At the r²SCAN level, PrFeSi in P4/nmm, #129 (remark: 4f moments left out) shows a largest local moment of 2.44 μB, a μ$_{0M}$ of 0.00 T, a modulus of the electron spin polarization P(E$_F$) of 0.0 % and a min(E$_{non}$-FM) − E$_{FM}$ of -183 meV per magnetic atom.
According to r²SCAN+U, BaMnSbO6 in P312, #149 has a largest local moment of 2.38 μB, a μ$_{0M}$ of 0.17 T, a modulus of the electron spin polarization P(E$_F$) of 100 % and a min(E$_{non}$-FM) − E$_{FM}$ of 11 meV per magnetic atom.
At the r²SCAN+U level, BaMnO$_3$ in P4mm, #99 shows a largest local moment of 2.58 μB, a μ$_{0M}$ of 0.56 T, a modulus of the electron spin polarization P(E$_F$) of 47 % and a min(E$_{non}$-FM) − E$_{FM}$ of 4 meV per magnetic atom. Experiment gives BaMnO3 (hexagonal, P63/mmc) an ordered moment of 3 μB (for Mn, 1.8 K).
According to r²SCAN, La$_3$Cu$_2$Si$_4$ in P-62m, #189 has a largest local moment of 0.09 μB, a μ$_{0M}$ of 0.06 T, a modulus of the electron spin polarization P(E$_F$) of 46 % and a min(E$_{non}$-FM) − E$_{FM}$ of 20 meV per magnetic atom.